optB88-vdW//r2SCAN+rVV10 gives bis(acetylacetonato)dioxomolybdenum adsorbed on a full inhibitor layer of acetic acid (bound by AcOH + NH2* → C2H3O2* + NH3; 4.3 per nm²), less one molecule per cell, on amorphous Si3N4 with 4.3 NH2 and 4.3 NH per nm² (1.16 nm² cell) (remark: not checked against measurements; crowded by its periodic images; one patch of a glass that a learned potential made; the slab has a lower form) a molecular adsorption energy (negative if bound) of -1.33 eV.